Simulation summary

rhombohedral SrPb2Br6 (R-3m); r²SCAN+rVV10; electron occupation of the 6s subshell per lead atom 2.0; occupied Pb 6s band center relative to the valence band maximum -6.35 eV; electron occupation of the 6p subshell per lead atom 1.3; electron occupation of the 4p subshell per bromine atom 5.5; occupied Br 4p band center relative to the valence band maximum -1.55 eV
Sc2O2Se (P63/mmc); r2SCAN meta-GGA; electron occupation of the 3d subshell per scandium atom 1.3; occupied Sc 3d band center relative to the valence band maximum -4.08 eV; electron occupation of the 2p subshell per oxygen atom 5.0; occupied O 2p band center relative to the valence band maximum -4.47 eV; electron occupation of the 4p subshell per selenium atom 4.8; occupied Se 4p band center relative to the valence band maximum -2.54 eV
tetragonal TmCoIn5 (P4/mmm); r2SCAN meta-GGA; electron occupation of the 5d subshell per thulium atom 2.4; centroid of the occupied Tm 5d PDOS (EF = 0) -2.57 eV; electron occupation of the 3d subshell per cobalt atom 8.0; centroid of the occupied Co 3d PDOS (EF = 0) -1.37 eV; electron occupation of the 5s subshell per indium atom 1.1; centroid of the occupied In 5s PDOS (EF = 0) -5.95 eV
orthorhombic TiCoB (Pnma); r2SCAN meta-GGA; electron occupation of the 3d subshell per titanium atom 2.8; centroid of the occupied Ti 3d PDOS (EF = 0) -2.31 eV; electron occupation of the 3d subshell per cobalt atom 7.8; centroid of the occupied Co 3d PDOS (EF = 0) -2.22 eV; electron occupation of the 2p subshell per boron atom 2.8; centroid of the occupied B 2p PDOS (EF = 0) -3.44 eV
Mn3Pd12Sb (P4/mmm); r2SCAN meta-GGA; electron occupation of the 5p subshell per antimony atom 3.0; centroid of the occupied Sb 5p PDOS (EF = 0) -4.91 eV
BaSr2Pd (Pnna); r2SCAN meta-GGA; electron occupation of the 5p subshell per barium atom 6.0; centroid of the occupied Ba 5p PDOS (EF = 0) -14.46 eV; electron occupation of the 4d subshell per palladium atom 9.7; centroid of the occupied Pd 4d PDOS (EF = 0) -3.05 eV
rhombohedral Cs4K3BaCl8 (R-3m); r²SCAN+rVV10; electron occupation of the 5p subshell per cesium atom 5.9; centroid of the occupied Cs 5p PDOS (EF = 0) -11.70 eV; electron occupation of the 3p subshell per potassium atom 5.9; centroid of the occupied K 3p PDOS (EF = 0) -16.64 eV; electron occupation of the 5p subshell per barium atom 5.7; centroid of the occupied Ba 5p PDOS (EF = 0) -15.91 eV
triclinic KRhHF6 (P1); r2SCAN meta-GGA; electron occupation of the 3p subshell per potassium atom 6.0; occupied K 3p band center relative to the valence band maximum -11.00 eV; electron occupation of the 4d subshell per rhodium atom 6.7; occupied Rh 4d band center relative to the valence band maximum -3.30 eV; electron occupation of the 1s subshell per hydrogen atom 0.3; occupied H 1s band center relative to the valence band maximum -8.60 eV